DFT results

a free-standing (001) film of 2 cation layers cut from monoclinic (P21/c) ZrO2, in-plane lattice relaxed, with areas as cut, bare by r2SCAN+rVV10 (remark: not checked against measurements; the film left that phase as it relaxed, and what it became depends on the search) => mean nearest-neighbor cation–anion distance in cation layer 1 from the surface (two-face average) 2.056 angstrom
CpH(ads) → Cp(ads) + H(ads) on Ru(0001) by optB88-vdW//rev-vdW-DF2 (remark: not checked against measurements) => energy change of the surface reaction, each species adsorbed on its own -0.63 eV
gas-phase dissociation InHMeCl → InMeCl + H by CCSD(T)//ωB97X-D3(BJ) (remark: not checked against measurements) => dissociation energy at 0 K 2.91 eV
amorphous indium-zinc oxide (1:2 In:Zn), O atom (bonded to 3 In and 1 Zn; 3.14 Å from the defect) at an O vacancy (charge 0; the missing O was bonded to 4 In; nearest metals In at 1.7 Å, In at 1.8 Å, In at 2.5 Å, Zn at 2.9 Å and In at 2.9 Å) by HSE06 on r2SCAN geometries (remark: such values missed their lab check; a learned potential made the glass; includes a lasting rearrangement of the glass) => oxygen-17 quadrupolar coupling C_Q 2.61 MHz
gaseous Co(C2H4), name: (ethylene)cobalt by ωB97M-V//ωB97X-D3(BJ) (remark: a ground state's spin is unsure; spin-contaminated) => relative electronic energy of the quartet state (doublet = 0) 0.13 eV
gas-phase unimolecular decomposition of the OsH3 cation to OsH2 + H⁺ by ωB97M-V//ωB97X-D3(BJ) (remark: not checked against measurements) => E_diss at 0 K 7.98 eV
PdZr2H2 [I4/mmm, no. 139], after r2SCAN structural relaxation by PBEsol + Boltzmann transport with a constant mean free path (remark: the same calculation in r2SCAN missed its lab check) => low-field Hall coefficient R_0 for H ∥ a at T = 295 K -1.35 ×10⁻¹⁰ m³/C, R_H (ordinary, B → 0, B ∥ c, T = 295 K, negative if electron-like) 0.237 ×10⁻¹⁰ m³/C, ordinary Hall effect (OHE) coefficient averaged over orientations at 295 K (weak field, negative for electrons) -0.819 ×10⁻¹⁰ m³/C
AlN [P63mc, no. 186], substitutional Zr on the Al site at the (11-20) prismatic stacking fault, 1/2[1-101] translation, in the +1 charge state by PBEsol on r2SCAN geometries (remark: not checked against measurements) => E_seg at the site nearest the fault plane, negative for binding -0.166 eV
amorphous In-Ga-Zn oxide (In:Ga:Zn = 1:1:4), O vacancy (charge +1; the missing O was bonded to 1 In, 1 Ga and 2 Zn; nearest metals Ga at 1.8 Å, Zn at 2.2 Å, In at 2.5 Å, Zn at 2.6 Å and Zn at 3.2 Å) by DFT-HSE06 (remark: not checked against measurements; a learned potential made the glass) => energy relative to the average of the two neighboring charge states (positive if this form is never stable) 0.72 eV
MoF4 on Mo(110) by rev-vdW-DF2 => ΔZPE of adsorption 0.05 eV, Bader net charge Q_ads -1.40 e, work-function difference between the surface with and without the adsorbate, one adsorbate per 1.12 nm² 0.02 eV, highest-frequency harmonic mode of the adsorbate 507 cm^-1
CH3CH2CH3(a) → CH3CH2CH2(a) + H(a) on the Ni(111) facet by r2SCAN+rVV10//rev-vdW-DF2 (remark: the same calculation in rev-vdW-DF2 missed its lab check) => E_a from the adsorbed reactant 0.83 eV, transition-state energy relative to the gas-phase reactant 0.39 eV
a-InGaZnO4 (low density, 5.24 g/cc), O atom (bonded to 1 In and 2 Ga; 3.53 Å from the defect) at an O vacancy holding one H (charge -1; as H on metal; the missing O was bonded to 2 Ga and 1 Zn; nearest metals Zn at 1.5 Å, Ga at 1.7 Å, Ga at 2.1 Å, In at 3.3 Å and In at 3.8 Å) by DFT-r2SCAN (remark: not checked against measurements; a learned potential made the glass; metals trap two of the electrons, and in HSE06 such forms are almost never as stable as charge +1; without the cell's charged background, about 0.2 eV higher per unit of positive charge; with the core hole its sign may differ) => initial-state O 1s binding energy relative to the average for oxygen in the defect-free film 0.29 eV, initial-state O 1s core-level binding energy shift relative to the same atom in the defect-free structure 0.06 eV